compound; case; method; remark; result
H-terminated Si0.5Ge0.5(100)-(2×1) surface with one H per dimer atom; "etch step (*Si)SiF3 + HF(g) → *SiH + SiF4(g) (HF breaking the last Si-Si back bond; once the site has reacted with 2 HF), at a site where one Si atom starts bonded to F at 1.58, F at 1.59, F at 1.59, Si at 2.33 Å, 1.22 nm² cell"; ωB97M-V//r2SCAN+rVV10; "r2SCAN+rVV10 missed its lab check on barriers; one random arrangement of the alloy"; "intrinsic barrier from the adsorbed state 1.73 eV; transition-state energy relative to the separated reactants 1.45 eV; activation energy of the reverse reaction, measured from the adsorbed products 3.25 eV"
amorphous InGaZnO4; "Ga atom (bonded to 4 O; 2.90 Å from the defect) at an O vacancy (charge +2; the missing O was bonded to 1 Ga and 2 Zn; nearest metals Zn at 2.6 Å, Zn at 2.8 Å, Zn at 2.9 Å, Ga at 2.9 Å and Ga at 3.5 Å)"; DFT-r2SCAN; "not checked against measurements; a learned potential made the glass; without the cell's charged background, about 0.2 eV higher per unit of positive charge; with the core hole its sign may differ"; "initial-state Ga 1s binding energy relative to the average for gallium in the defect-free film 0.52 eV; Ga 1s binding energy shift in the initial-state approximation, relative to the same atom without the defect 0.56 eV"
polar orthorhombic (Pca21) ZrO2 with Er on 12.5% of the cation sites and compensating vacancies on 3.12% of the O sites; stress-free, one quasi-random Zr28Er4O62 cell; r2SCAN+rVV10; "not checked against measurements; a more distorted form of the stress-free polar phase is lower"; "lattice constant a 5.281 Å; b-axis lattice parameter 5.097 Å; lattice constant c 5.148 Å"
electron-induced loss of a singly charged fluorine cation from gas-phase RuF2(NH2) leaving neutral RuF(NH2) and 2 free electrons; -; PBE0-D3(BJ)//ωB97X-D3(BJ); "not checked against measurements; a ground state's spin is unsure"; thermochemical threshold at 0 K 21.28 eV
gaseous W(NtBu)2(NMe2)2⁺; doublet, cation of: bis(tert-butylimido)bis(dimethylamido)tungsten (BTBMW); ωB97X-D3(BJ); -; "shortest center-to-ligand W-N distance 1.736 Å; longest center-to-ligand W–N distance 2.046 Å; min ∠N-W-N 99 degrees; maximum N-W-N angle 115 degrees"
amorphous SiO2 film surface with an areal OH density of 4.1/nm²; "reaction O-[C4H12NSi]* + Ru(acac)3 → O-Ru(acac)2* + [C4H12NSi]acac (Ru(acac)3 = tris(acetylacetonato)ruthenium) at a full inhibitor layer of bis(dimethylamino)dimethylsilane (bound by SiMe2(NMe2)2 + H* → SiC4H12N* + C2H7N; 2.1 per nm²), less one molecule per cell,, 1.45 nm² cell, gas at 10 Pa"; transition-state theory on optB88-vdW//r2SCAN+rVV10; "not checked against measurements; one patch of a glass that a learned potential made; the reference layer relaxed to a lower form; the slab has a lower form; with estimated vibrations"; "log10 of the site-normalised net rate (s⁻¹) at 150 °C, parallel reactions not considered -32.3; log10 of the site-normalised net rate (s⁻¹) at 250 °C, parallel reactions not considered -24.3; log10 of the site-normalised net rate (s⁻¹) at 350 °C, parallel reactions not considered -20.9"
interstitial H at the interface between SiO2 and Si0.75Ge0.25(110) strained to the Si lattice; 0.6 Å into the Si0.75Ge0.25 from interface 2, bonded to 1 O at charge +1, bonded to 1 Si at charge -1, Fermi level at the VBM of Si0.75Ge0.25, against H2 molecules; HISS; "one site in one model; its depth differs with its charge; not checked against measurements"; ΔEf, charge state +1 0.45 eV
V_Ta in a-Ni50Ta50; mean over sites; RPBE on r2SCAN geometries; "not checked against measurements; a learned potential made the glass; only 2 sites gave a value; sites were chosen for an easy hop of the host's atom"; formation energy under Ta-rich conditions (μ_Ta set to bulk Ta) 2.10 eV
N in place of one Si atom in the top plane of the Si-terminated tetragonal WSi2(112) surface; N relaxes off the site; RPBE on rescaled rev-vdW-DF2 geometries; the same calculation in rev-vdW-DF2 missed its lab check on pure metals; "ΔE_sub (N from NH3(g) − 3/2 H2(g), Si to Si(s)) 1.58 eV; segregation energy relative to the equivalent site 4.4 Å below the surface (negative if this site is favored) -2.82 eV"
Cu(111) (clean surface); "reaction RuO4 → RuO3* + O* at a full inhibitor layer of butylphosphonic acid (bound by BuPO3H2 → PC4H10O3* + ½ H2; 5.4 per nm²), less one molecule per cell,, 1.48 nm² cell"; optB88-vdW//r2SCAN+rVV10; "not checked against measurements; the inhibitors move aside, over an unknown barrier; the reference layer relaxed to a lower form"; reaction energy to the adsorbed products, relative to the separated reactants -0.68 eV
bare W(110) slab; "C atom (in C4H12N2Sn; bonded to 3 H and N; one of 4 alike) of reacted Sn(NMe2)4 (split into C4H12N2Sn (on W) and 2 × C2H6N (on W)), coverage 0.88 per nm²"; RPBE ΔSCF on r2SCAN+rVV10 geometries; "not checked against measurements; other products may be lower; the hole is probably overscreened in this small cell; a charge-transfer final state, so the main line may lie higher"; vacuum-referenced C 1s binding-energy shift (using the adsorbate-free surface work function) relative to C bonded to 3 H and N in gaseous Sn(NMe2)4 -0.07 eV
gas-phase ligand exchange MoO2Cl2 + Al(N(CH3)2)3 → MoO2(N(CH3)2)Cl + Al(N(CH3)2)2Cl; -; ωB97M-V//ωB97X-D3(BJ); not checked against measurements; H(TS) − ΣH(isolated starting reactants) at 298 K for step 1 of 2 on the singlet path -60.6 kJ/mol
MgO; zirconium-on-magnesium substitution; DD-RSH-CAM; -; emission linewidth at 300 K for hole capture by the +1 charge state 0.82 eV
monoclinic HfO2; manganese-on-hafnium substitution, charge +1, spin 2, about C1 symmetry, nucleus: O with 1 Mn at 2.07 Å and 3 Hf at 2.20 to 2.54 Å, 2.07 Å from the atom with the most spin; DFT-HSE06; the ground state is unsure; "principal component of A(¹⁷O) with the smallest absolute value -1.91 MHz; intermediate-magnitude principal value of the ¹⁷O hyperfine tensor 2.33 MHz; ¹⁷O HFC principal value Aii (greatest in magnitude) -11.7 MHz; A_iso^core(¹⁷O) 2.45 MHz"
W native oxide (a-WO3 model, OH coverage 4.1 nm⁻²) versus a-SiO2 (OH coverage 4.1 nm⁻²); initial uptake of tricarbonyl(trimethylenemethane)ruthenium with no inhibitor, precursor at 10 Pa; transition-state theory on optB88-vdW//r2SCAN+rVV10 (no better than guessing on published processes); "r2SCAN+rVV10 missed its lab check on sticking probabilities; first steps on ideal surfaces, not a film's selectivity; one patch of a glass that a learned potential made; the limits are for a further step that takes 1 s or no time; the reference surface relaxed to a lower form; the slab has a lower form; this approach missed its lab check on selectivity"; "lower end of the estimated range of log10 of the oxidised W versus SiO2 uptake-rate ratio at 250 °C -3.0; lower end of the estimated range of log10 of the oxidised W versus SiO2 uptake-rate ratio at 350 °C -4.5; upper limit of log10 of the uptake rate on oxidised W over that on SiO2 at 250 °C 1.1; upper limit of log10 of the uptake rate on oxidised W over that on SiO2 at 350 °C 3.2"
amorphous In-Ga-Zn-O (In:Ga:Zn = 2:3:1); "Zn atom (bonded to 5 O; 3.02 Å from the defect) at an O vacancy holding one H (charge +1; as H on metal; the missing O was bonded to 1 In, 2 Ga and 1 Zn; nearest metals Ga at 2.0 Å, Ga at 2.2 Å, Zn at 2.2 Å, In at 2.6 Å and Ga at 2.9 Å)"; HSE06 on r2SCAN geometries; "such values missed their lab check; a learned potential made the glass; includes a lasting rearrangement of the glass"; ⁶⁷Zn C_Q 21.0 MHz